Computed values

* dissociation of adsorbed NH3 into adsorbed NH2 and H on Br-precovered Mo(110) (6.2 Br atoms per nm²), 1.12 nm² cell: harmonic transition-state theory on optB88-vdW//rev-vdW-DF2 (remark: the same calculation in rev-vdW-DF2 missed its lab check on clean surfaces' barriers) log10 of the forward rate constant in s⁻¹ at 200 °C 2.8, log10 of the forward rate constant in s⁻¹ at 300 °C 4.5, log10 of the forward rate constant in s⁻¹ at 400 °C 5.7, log10 of the reverse rate constant in s⁻¹ at 300 °C, per site at unit coverages -0.6
* AlH(acac)(ads) → AlH(ads) + acac(ads) on Ir(111), acac: acetylacetonate: harmonic transition-state theory on r2SCAN+rVV10//rev-vdW-DF2 (remark: the same calculation in rev-vdW-DF2 missed its lab check on barriers; the barrier may be far too high, as the path may not begin at the reactant's lowest pose; DFT didn't follow the whole path) log10 of the forward rate constant in s⁻¹ at 200 °C -8.5, log10 of the forward rate constant in s⁻¹ at 300 °C -4.8, log10 of the forward rate constant in s⁻¹ at 400 °C -2.2, log10 of the reverse rate constant in s⁻¹ at 300 °C, per site at unit coverages 10.3
* reaction Al(Me-amd)* → Al* + Me-amd* on Ru(10-15), Me-amd: N,N'-dimethylacetamidinate: harmonic transition-state theory on rev-vdW-DF2 (remark: this method missed its lab check on barriers) log10 of the forward rate constant in s⁻¹ at 200 °C 9.9, log10 of the forward rate constant in s⁻¹ at 300 °C 10.5, log10 of the forward rate constant in s⁻¹ at 400 °C 10.9, log10 of the reverse rate constant in s⁻¹ at 300 °C, per site at unit coverages 7.6
* the reaction SiCl2SiCl3* → SiCl3* + SiCl2* on Si-terminated C54-TiSi2(111): harmonic transition-state theory on r2SCAN+rVV10//rev-vdW-DF2 (remark: the same calculation in rev-vdW-DF2 missed its lab check on barriers) log10 of the forward rate constant in s⁻¹ at 200 °C 6.5, log10 of the forward rate constant in s⁻¹ at 300 °C 7.6, log10 of the forward rate constant in s⁻¹ at 400 °C 8.3, log10 of the reverse rate constant in s⁻¹ at 300 °C, per site at unit coverages 5.4
* RhH(CO)4(a) → RhH(CO)3(a) + CO(a) on the rhodium (111) surface: harmonic transition-state theory on optB88-vdW//rev-vdW-DF2 (remark: the same calculation in rev-vdW-DF2 missed its lab check on barriers; a bond is so stretched that an adsorbate may be little more than its pieces; the barrier may be far too high, as the path may not begin at the reactant's lowest pose; it probably has a faster way to split) log10 of the forward rate constant in s⁻¹ at 200 °C 9.0, log10 of the forward rate constant in s⁻¹ at 300 °C 9.6, log10 of the forward rate constant in s⁻¹ at 400 °C 10.1
* the reaction NH3* + Br* → NH2* + HBr* on Al-terminated Al3Ti(110): harmonic transition-state theory on r2SCAN+rVV10//rev-vdW-DF2 (remark: the same calculation in rev-vdW-DF2 missed its lab check on barriers; a lower path, on which other bonds change too, may exist; a lower minimum lies just before the saddle) log10 k_fwd (s⁻¹ per site, unit coverages) at 200 °C -3.1, log10 k_fwd (s⁻¹ per site, unit coverages) at 300 °C -0.5, log10 k_fwd (s⁻¹ per site, unit coverages) at 400 °C 1.3
* SiH3* → SiH2* + H* on the Mo/Si-terminated (110) surface of tetragonal MoSi2: harmonic transition-state theory on optB88-vdW//rev-vdW-DF2 (remark: the same calculation in rev-vdW-DF2 missed its lab check on barriers) log10 of the forward rate constant in s⁻¹ at 200 °C 11.0, log10 of the forward rate constant in s⁻¹ at 300 °C 11.4, log10 of the forward rate constant in s⁻¹ at 400 °C 11.7, log10 of the reverse rate constant in s⁻¹ at 300 °C, per site at unit coverages 8.8
* SiCl dissociation step on Ni/Si-terminated NiSi(111) (SiCl(a) → Cl(a) + Si(a)): harmonic transition-state theory on rev-vdW-DF2 (remark: this method missed its lab check on barriers) log10 of the forward rate constant in s⁻¹ at 200 °C 5.4, log10 of the forward rate constant in s⁻¹ at 300 °C 6.6, log10 of the forward rate constant in s⁻¹ at 400 °C 7.4, log10 of the reverse rate constant in s⁻¹ at 300 °C, per site at unit coverages 3.3
* reaction SiFI3(a) → SiI3(a) + F(a) on IrSi(011), Si termination, b < a < c axis convention: harmonic transition-state theory on r2SCAN+rVV10//rev-vdW-DF2 (remark: the same calculation in rev-vdW-DF2 missed its lab check on barriers; the path may rise further; only an estimate, as no saddle converged) log10 of the forward rate constant in s⁻¹ at 200 °C 9.7, log10 of the forward rate constant in s⁻¹ at 300 °C 10.3, log10 of the forward rate constant in s⁻¹ at 400 °C 10.7, log10 of the reverse rate constant in s⁻¹ at 300 °C, per site at unit coverages -7.1, log10 of the reaction probability per gas-surface collision at 300 °C -0.1
* AlHF2_ads → AlF2_ads + H_ads on aluminum-terminated Al3Ta(110): harmonic transition-state theory on RPBE//rev-vdW-DF2 log10 of the forward rate constant in s⁻¹ at 200 °C 6.9, log10 of the forward rate constant in s⁻¹ at 300 °C 8.1, log10 of the forward rate constant in s⁻¹ at 400 °C 9.0, log10 of the reaction probability per gas-surface collision at 300 °C 0.0
* cyclo[CH(SiCl3)CHCHCHCH]_ads → Cp_ads + SiCl3_ads on the Si-terminated (011) facet of RhSi (MnP prototype, cell axes b < a < c): harmonic transition-state theory on r2SCAN+rVV10//rev-vdW-DF2 (remark: the same calculation in rev-vdW-DF2 missed its lab check on barriers) log10 of the forward rate constant in s⁻¹ at 200 °C -5.8, log10 of the forward rate constant in s⁻¹ at 300 °C -2.2, log10 of the forward rate constant in s⁻¹ at 400 °C 0.3, log10 of the reverse rate constant in s⁻¹ at 300 °C, per site at unit coverages -6.4, log10 of the reaction probability per gas-surface collision at 300 °C -4.9
* reaction Mo(N(CH3)2)2N* → Mo(N(CH3)2)N* + N(CH3)2* on Mo/N-terminated β-Mo2N(001): harmonic transition-state theory on rev-vdW-DF2 (remark: this method missed its lab check on barriers) log10 of the forward rate constant in s⁻¹ at 200 °C -2.2, log10 of the forward rate constant in s⁻¹ at 300 °C 0.5, log10 of the forward rate constant in s⁻¹ at 400 °C 2.5, log10 of the reverse rate constant in s⁻¹ at 300 °C, per site at unit coverages 5.6
* reaction TiNCl* + H* → TiN* + HCl* on N/Ti-terminated TiN(100): harmonic transition-state theory on rev-vdW-DF2 (remark: this method missed its lab check on barriers; freeing the products takes more than this barrier; a lower minimum lies just before the saddle; only an estimate, as no saddle converged; a reactant or product has no intact minimum) log10 k_fwd (s⁻¹ per site, unit coverages) at 200 °C -8.0, log10 k_fwd (s⁻¹ per site, unit coverages) at 300 °C -4.1, log10 k_fwd (s⁻¹ per site, unit coverages) at 400 °C -1.4
* loss of one H atom from adsorbed HCN to the Ni(111) surface, leaving CN* and H*: harmonic transition-state theory on r2SCAN+rVV10//rev-vdW-DF2 (remark: the same calculation in rev-vdW-DF2 missed its lab check on barriers) log10 of the forward rate constant in s⁻¹ at 200 °C 4.1, log10 of the forward rate constant in s⁻¹ at 300 °C 5.9, log10 of the forward rate constant in s⁻¹ at 400 °C 7.1, log10 of the reverse rate constant in s⁻¹ at 300 °C, per site at unit coverages 4.3, log10 of the reaction probability per gas-surface collision at 300 °C 0.0
* elementary step BC* → C* + B* over the silicon-terminated (111) facet of CoSi2: harmonic transition-state theory on rev-vdW-DF2 (remark: this method missed its lab check on barriers) log10 of the forward rate constant in s⁻¹ at 200 °C -5.2, log10 of the forward rate constant in s⁻¹ at 300 °C -2.0, log10 of the forward rate constant in s⁻¹ at 400 °C 0.2
* Al(N(CH3)2)Br* dissociation to AlBr* + N(CH3)2* on γ-TiAl(110) (Al-terminated): harmonic transition-state theory on rev-vdW-DF2 (remark: this method missed its lab check on barriers) log10 of the forward rate constant in s⁻¹ at 200 °C 3.8, log10 of the forward rate constant in s⁻¹ at 300 °C 5.5, log10 of the forward rate constant in s⁻¹ at 400 °C 6.6, log10 of the reverse rate constant in s⁻¹ at 300 °C, per site at unit coverages 8.9